Calculated properties

Fe3Ni3La5O18 (space group Cm) by r2SCAN+U → average volume per atom 11.7 Å³ per atom
Ca3CTe (space group I4/mmm) by r2SCAN → D_calc 2.99 g/cm3, formation energy with respect to competing phases 254 meV per atom, cohesive energy 3.84 eV/atom, N(EF) 0.55 per eV per atom
SnGaSr2N3 (space group Pnma) by r2SCAN → calculated minimum direct energy gap 1.19 eV
Ag2RhHfO5 (space group P1) by r2SCAN → ΔHf -1.56 eV/atom
BaFe4O4(AsO4)2 (space group R3m) by r2SCAN+U → shear modulus μ 42 GPa, Young's modulus of elasticity 113 GPa
CrWN2 (space group Amm2) by r2SCAN → net magnetic moment μ 0.00 μB per atom
V2IrO5 (space group Pm) by r2SCAN+U (remark: the magnetic order is undecided) → net magnetic moment μ 0.05 μB per atom
ScFeAl (space group Imma), double counting: fixed, bands: r2scan, kelvin: 600 by r2SCAN+DMFT at 600 K with a fixed double counting, paramagnetic → energy gap from paramagnetic DMFT 0.0 eV, maximum persistent local moment μ_loc (one Cartesian component, paramagnetic DMFT) 0.80 μB, maximum DMFT instantaneous local moment √⟨m_z²⟩ 1.92 μB
TaFe2Ca2N5 (space group C2) by HSE06 → calculated minimum direct energy gap 2.44 eV, D_calc 6.23 g/cm3
VScCaO4 (space group Pnma) by r2SCAN → ΔHf -3.26 eV/atom
Ti3Se4(12-31) surface (space group P6_3/m) by r2SCAN → specific surface energy 0.68 J/m²
AlCo2LaO5 (space group P1) by r2SCAN+U → ΔHf -2.56 eV/atom
CrBa2S4 (space group Pnma) by r2SCAN (remark: the magnetic order is undecided) → maximum magnetic moment on an individual atom 1.76 μB, magnetisation μ0M 0.12 T, energy of the lowest non-ferromagnetic order relative to the ferromagnetic state 0.0 meV per magnetic atom
Ni2CoP (space group I-4) by PBEsol → ΔHf -0.46 eV/atom
BaSrRuNbO6 (space group P63/mmc), (11-20) surface by r2SCAN → specific surface energy 1.32 J/m²
V2Ba3O7 (space group I4/mmm) by r2SCAN (remark: the magnetic order is undecided) → maximum magnetic moment on an individual atom 0.83 μB, magnetisation μ0M 0.14 T, magnitude of the spin polarisation P at the Fermi energy 100 %, energy of the lowest non-ferromagnetic order relative to the ferromagnetic state 0.0 meV per magnetic atom